- CoGa2F9 (space group C2/m): r2SCAN+U elastic constant C44 89.2 GPa, elastic constant C55 93.9 GPa, elastic constant C66 59.9 GPa, elastic constant C15 41.8 GPa, elastic constant C25 -44.8 GPa, elastic constant C35 -1.4 GPa
- Ta3O2 (space group Aem2): DFT-r2SCAN elastic constant C44 71.9 GPa, elastic constant C55 75.4 GPa, elastic constant C66 93.4 GPa
- LaBS3 (space group Pna21): DFT-r2SCAN elastic constant C44 37.2 GPa, elastic constant C55 31.7 GPa, elastic constant C66 25.4 GPa
- SrCaS2 (space group P4/nmm): r2SCAN+rVV10 elastic constant C11 107 GPa, elastic constant C12 45.9 GPa, elastic constant C13 20.5 GPa, elastic constant C33 134 GPa, elastic constant C44 30.8 GPa, elastic constant C66 56.2 GPa
- MnScInS4 (space group Imma): DFT-r2SCAN elastic constant C11 117 GPa, elastic constant C12 43.3 GPa, elastic constant C13 65.7 GPa, elastic constant C22 129 GPa, elastic constant C23 63.5 GPa, elastic constant C33 97.5 GPa
- TbNiAl2 (space group Cmcm): DFT-r2SCAN elastic constant C11 185 GPa, elastic constant C12 60.8 GPa, elastic constant C13 84.9 GPa, elastic constant C22 141 GPa, elastic constant C23 51.2 GPa, elastic constant C33 171 GPa
- KNiAu3(CN)6 (space group P312): DFT-r2SCAN elastic constant C11 36.6 GPa, elastic constant C12 20.6 GPa, elastic constant C13 56.2 GPa, elastic constant C33 157 GPa, elastic constant C44 29.8 GPa, elastic constant C15 11.7 GPa
- AgAl(SeO4)2 (space group P-3): DFT-r2SCAN elastic constant C11 108 GPa, elastic constant C12 20.3 GPa, elastic constant C13 29.7 GPa, elastic constant C33 37.5 GPa, elastic constant C44 26.4 GPa, elastic constant C14 7.3 GPa